DFT results

Sr2Au4ZnAl3 in P-4m2 by r²SCAN -> abs(CQ) for Zn 11.3 MHz, highest nuclear quadrupole resonance frequency of zinc 3.40 MHz
Rb2SrInSb2 in Ibam by r²SCAN+rVV10 -> abs(CQ) for Sr 19.8 MHz, highest nuclear quadrupole resonance frequency of strontium 3.30 MHz, In-site Vzz -3.14 ×10²¹ V/m², (Vxx − Vyy)/Vzz at the In site 0.02, abs(CQ) for In 58.6 MHz, highest nuclear quadrupole resonance frequency of indium 9.77 MHz
NaCuHfTeSe2 in Cmcm by r²SCAN -> abs(CQ) for Cu 5.35 MHz, highest nuclear quadrupole resonance frequency of copper 3.07 MHz, Hf-site Vzz 10.8 ×10²¹ V/m², (Vxx − Vyy)/Vzz at the Hf site 0.07, abs(CQ) for Hf 880 MHz, highest nuclear quadrupole resonance frequency of hafnium 189 MHz
CaScMo2O8 in I-4 by r²SCAN+U -> abs(CQ) for Sc 13.3 MHz, highest nuclear quadrupole resonance frequency of scandium 2.86 MHz